When Al2Cl6/α-cristobalite SiO2(101), single-silanol density 4.9 nm⁻² (adsorbed without dissociation, 0.61/nm²) is calculated with HSE06-D3//r2SCAN+rVV10 (remark: the same calculation in r2SCAN+rVV10 missed its lab check; partly dissociated, with a bond stretched by over 18%; at best metastable, as a reacted form is lower in r2SCAN+rVV10), the adsorption energy (negative if bound) is -1.50 eV.